DFT results

We ran DFT-r2SCAN on Mg3Rh3Sn [R-3m, rhombohedral] and found that its width of the photon-energy range with hyperbolic dispersion is 0.00 eV and its average interband ε₂ between 800 and 2500 nm is 27.

When ordered Sr0.5Ca0.5Au2 [P6/mmm, hexagonal] is calculated with DFT-r2SCAN, the width of the photon-energy range with hyperbolic dispersion is 0.25 eV and the average interband ε₂ between 800 and 2500 nm is 7.5.

When Sr3In2Ga4 [C2/m] is calculated with DFT-r2SCAN, the width of the photon-energy range with hyperbolic dispersion is 0.00 eV and the average interband ε₂ between 800 and 2500 nm is 16.

We ran DFT-r2SCAN on Ta2Nb3Au [P4/mmm, tetragonal] and found that its width of the photon-energy range with hyperbolic dispersion is 0.00 eV and its average interband ε₂ between 800 and 2500 nm is 55.